1. Cu2ZnTiS4 [I-4], temperature: 600, bands: hse06, doping: 21: r2SCAN's bands fitted to HSE06's (with spin-orbit coupling) bandgap of the input band structure (HSE06 with spin-orbit coupling, negative if the bands overlap) 1.79 eV
2. La4Si3 [I-43d], temperature: 600, bands: hse06, doping: 19: r2SCAN's bands fitted to HSE06's (with spin-orbit coupling) bandgap of the input band structure (HSE06 with spin-orbit coupling, negative if the bands overlap) -0.27 eV
3. cubic nickel diphosphide, temperature: 600, bands: hse06, doping: 21: r2SCAN's bands fitted to HSE06's (with spin-orbit coupling) bandgap of the input band structure (HSE06 with spin-orbit coupling, negative if the bands overlap) -0.03 eV
4. Li3Ti3Ta2Co5Ge5 [C2]: r2SCAN's bands fitted to HSE06's (with spin-orbit coupling) bandgap of the input band structure (HSE06 with spin-orbit coupling, negative if the bands overlap) 1.67 eV